compound & space group & functional & result \\
\hline
Hf4Ir7Ga6 & Im-3m & r2SCAN & average QTAIM charge of Hf 1.89 e; average QTAIM charge of Ir -1.24 e; average QTAIM charge of Ga 0.19 e \\
La₃AsP₂ & I4/mmm & r2SCAN+rVV10 & average QTAIM charge of La 1.70 e; average QTAIM charge of As -1.66 e; average QTAIM charge of P -1.73 e \\
Sc2ZrN3 & Immm & r2SCAN & average QTAIM charge of Sc 1.81 e; average QTAIM charge of Zr 2.15 e; average QTAIM charge of N -1.93 e \\
AgCe₂KSe₄ & Cmcm & r2SCAN+rVV10 & average QTAIM charge of K 0.83 e; average QTAIM charge of Ag 0.16 e; average QTAIM charge of Ce 1.80 e; average QTAIM charge of Se -1.15 e \\